At the DFT-LDA level, Al substituting for Ta in 1T-TaSe2 [P-3m1] (under -3% of biaxial strain in the (0001) plane, 25% Al) shows a D(E) averaged from about 0.4 eV below to about 0.4 eV above E<sub>F</sub> of 0.306 states/eV per atom.
At the PBE0 level, Sc<sub>4</sub>InYN<sub>6</sub> [Cmmm, no. 65] shows a computed widest DOS gap near the Fermi level E<sub>F</sub> of 1.986 eV and a computed energy gap between occupied and unoccupied states of 1.986 eV.
At the PET-MAD-S 1.6 (machine-learned potential) level, ZnHgMgTe<sub>3</sub> [P3m1, no. 156] shows a formation energy per atom of -0.61 eV atom⁻¹.
According to DFT (PBE), Cu2TlSe2 [I4/mmm] has a D(E) averaged from about 0.4 eV below to about 0.4 eV above E<sub>F</sub> of 0.489 states/eV per atom.